DFT results

ωB97M-V//ωB97X-D3(BJ) predicts that gaseous MoCl4(OiPr) (name: tetrachloro(isopropoxo)molybdenum) (remark: not checked against measurements; far from the other functionals; the ion is at best metastable) has an adiabatic IP of 8.72 eV.
CCSD(T)//ωB97X-D3(BJ) gives gaseous ScF (name: scandium monofluoride) an adiabatic IP of 6.77 eV.
ωB97M-V//ωB97X-D3(BJ) predicts that gaseous AlCl3(AsH3) (name: (arsine)trichloroaluminium) (remark: not checked against measurements; DFT may falsely share the charge between the ion's pieces) has an adiabatic ionization energy (cation is a weakly bound complex of fragments) of 9.73 eV.
PBE0-D3(BJ)//ωB97X-D3(BJ) predicts that gaseous AlMe(iPr) (name: isopropyl(methyl)aluminium) has an adiabatic IP of 6.08 eV.
B2GP-PLYP-D3(BJ)//ωB97X-D3(BJ) gives gaseous AsCl2(OEt) (name: dichloro(ethoxy)arsine) (remark: not checked against measurements; the ion is at best metastable) an adiabatic IP of 9.81 eV.
ωB97M-V//ωB97X-D3(BJ) gives gaseous AlBr2(C2H4) (name: dibromo(ethylene)aluminium) (remark: not checked against measurements) an adiabatic IP of 7.01 eV.
ωB97M-V//ωB97X-D3(BJ) predicts that gaseous SiOCl (name: chlorooxosilicon) has an adiabatic IP of 9.27 eV.
B2GP-PLYP-D3(BJ)//ωB97X-D3(BJ) gives gaseous Mg(NMe2)(OH) (name: (dimethylamido)(hydroxo)magnesium) (remark: not checked against measurements; a structure keeps a stray imaginary mode) an adiabatic IP of 7.34 eV.
r²SCAN-D4//ωB97X-D3(BJ) gives gaseous SiBrI3 (name: bromotriiodosilane) (remark: not checked against measurements) an adiabatic ionization energy (rearranged cation) of 9.04 eV, an EA_v of 0.87 eV, an EA (adiabatic) of 1.89 eV and an anion vertical detachment energy of 2.78 eV.
ωB97M-V//ωB97X-D3(BJ) gives gaseous NF3 (name: nitrogen trifluoride) (remark: not checked against measurements) an adiabatic IP of 12.44 eV and an electron affinity (adiabatic, anion much stretched) of 1.28 eV.
ωB97M-V//ωB97X-D3(BJ) gives gaseous SF2 (name: sulfur difluoride) an adiabatic IP of 9.98 eV and an EA (adiabatic) of 1.43 eV.
ωB97M-V//ωB97X-D3(BJ) predicts that gaseous TiCl (name: titanium monochloride) (remark: not checked against measurements) has an adiabatic IP of 6.91 eV, an EA_v of 1.10 eV, an EA (adiabatic) of 1.16 eV and an anion vertical detachment energy of 1.21 eV.
r²SCAN-D4//ωB97X-D3(BJ) predicts that gaseous AsCl2(NEtMe) (name: dichloro(ethylmethylamino)arsine) (remark: not checked against measurements; the ion is at best metastable) has an adiabatic IP of 8.07 eV.
PBE0-D3(BJ)//ωB97X-D3(BJ) predicts that gaseous Mo(O)Et (name: ethyloxomolybdenum) (remark: not checked against measurements; a ground state's spin is unsure) has an adiabatic ionization energy (rearranged cation) of 7.31 eV, an EA (adiabatic) of 0.81 eV and an anion vertical detachment energy of 0.85 eV.
ωB97M-V//ωB97X-D3(BJ) predicts that gaseous ZrCl(OH)3 (name: chlorotrihydroxozirconium) (remark: not checked against measurements; a structure keeps a stray imaginary mode) has an adiabatic IP of 10.45 eV.
ωB97M-V//ωB97X-D3(BJ) predicts that gaseous CH3N(CH2)CH2CH3 (remark: not checked against measurements) has an adiabatic IP of 5.39 eV.
CCSD(T)//ωB97X-D3(BJ) predicts that gaseous GeH2I2 (name: diiodogermane) (remark: not checked against measurements) has an adiabatic ionization energy (rearranged cation) of 9.20 eV and an EA (adiabatic) of 1.51 eV.
PBE0-D3(BJ)//ωB97X-D3(BJ) gives gaseous AlCl2(NEt2) (name: dichloro(diethylamido)aluminium) (remark: not checked against measurements) an adiabatic IP of 7.90 eV, an EA (adiabatic) of 0.79 eV and an anion vertical detachment energy of 1.88 eV.
PBE0-D3(BJ)//ωB97X-D3(BJ) predicts that gaseous MoCl5(NHMe2) (name: pentachloro(dimethylamine)molybdenum) (remark: not checked against measurements; a ground state's spin is unsure) has an adiabatic IP of 8.53 eV.
CCSD(T)//ωB97X-D3(BJ) gives gaseous [CuF]2 (name: copper monofluoride dimer) (remark: not checked against measurements; a large triples correction) an adiabatic IP of 8.43 eV.
CCSD(T)//ωB97X-D3(BJ) gives gaseous Sb(SiMe3)2 (name: bis(trimethylsilyl)antimony) (remark: not checked against measurements; a ground state's spin is unsure) an adiabatic IP of 7.21 eV.
ωB97M-V//ωB97X-D3(BJ) predicts that gaseous ZnCl(PMe3) (name: chloro(trimethylphosphine)zinc) (remark: not checked against measurements) has an adiabatic IP of 5.28 eV.
r²SCAN-D4//ωB97X-D3(BJ) predicts that gaseous HfCpF (name: (cyclopentadienyl)fluorohafnium) (remark: not checked against measurements) has an adiabatic IP of 6.41 eV, an EA_v of 0.58 eV, an EA (adiabatic) of 0.53 eV and an anion vertical detachment energy of 0.55 eV.
r²SCAN-D4//ωB97X-D3(BJ) predicts that gaseous c-C4F8O (name: octafluorotetrahydrofuran) has an adiabatic IP of 11.28 eV.
ωB97M-V//ωB97X-D3(BJ) gives gaseous Ir(Me-amd)2 (name: bis(N,N'-dimethylacetamidinato)iridium) (remark: not checked against measurements; a ground state's spin is unsure) an adiabatic IP of 5.96 eV.
B2GP-PLYP-D3(BJ)//ωB97X-D3(BJ) gives gaseous La(OMe) (name: methoxolanthanum) (remark: not checked against measurements) an adiabatic IP of 5.38 eV.
ωB97M-V//ωB97X-D3(BJ) predicts that gaseous SiCl3SiHCl (remark: not checked against measurements) has an adiabatic ionization energy (rearranged cation) of 7.43 eV.
PBE0-D3(BJ)//ωB97X-D3(BJ) predicts that gaseous CFClBr2 (name: dibromochlorofluoromethane) (remark: not checked against measurements) has an adiabatic ionization energy (rearranged cation) of 10.15 eV, an EA_v of 0.29 eV, an EA (adiabatic) of 1.40 eV and an anion vertical detachment energy of 2.91 eV.
r²SCAN-D4//ωB97X-D3(BJ) gives gaseous NiO (name: nickel monoxide) (remark: the double hybrid and the other functionals disagree) an adiabatic IP of 9.28 eV.
PBE0-D3(BJ)//ωB97X-D3(BJ) gives gaseous PtF (name: platinum monofluoride) (remark: not checked against measurements; includes a large, rough spin-orbit shift; a ground state's spin is unsure) an adiabatic IP of 9.85 eV.
ωB97M-V//ωB97X-D3(BJ) gives gaseous SnMe2(OiPr) (name: isopropoxodimethyltin) (remark: not checked against measurements) an adiabatic IP of 6.41 eV.
PBE0-D3(BJ)//ωB97X-D3(BJ) gives gaseous SBr2 (name: sulfur dibromide) an adiabatic IP of 9.00 eV.